Computed values

orthorhombic Al2In2P2AsSb (space group No. 25) was studied in PBEsol, where its Vickers hardness (empirical model) equals 4.856 GPa, its longitudinal wave velocity of the polycrystalline aggregate equals 4.923 km/s, its polycrystalline shear wave velocity equals 2.694 km/s and its Debye temperature (elastic) equals 304.2 K.
The (100) surface of Cd2SeS (space group Pmn21) (6.4 Å film) was studied in r²SCAN, where its electron affinity equals 3.98 eV.
Within r²SCAN, hexagonal lithium silver phosphide Li2AgP (0001) (space group No. 194) (t_film = 15.3 Å) (remark: doubtful: it includes the strain energy of another functional's geometry) is found to have a surface energy γ of 0.51 J m⁻².
Within GLLB-SC, rhombohedral lead cadmium telluride PbCdTe2 (space group No. 160) is found to have a conduction-band effective mass of 0.31 m₀.
monoclinic ZrSnSi2O8 (space group No. 8) was studied in SevenNet-l3i5 (machine-learned potential), where its highest Γ-point phonon frequency of the simulation cell equals 1108 cm⁻¹.
Within PBE, tetragonal sodium mercury oxide Na2HgO2 (space group No. 139) is found to have a formation energy per atom of -1.08 eV per atom.
rhombohedral cesium cadmium phosphide CsCd4P3 (space group No. 166) was studied in r²SCAN, where its formation energy per atom equals -0.30 eV per atom.
tetragonal Ga3As2P (100) (space group No. 119) (t_film = 8.0 Å) was studied in r²SCAN, where its electron affinity equals 3.97 eV.